Ta3V2BeSi3 (P63/mcm, hexagonal)
functional: DFT (LDA)
total magnetic moment per atom: 0.00 μB/atom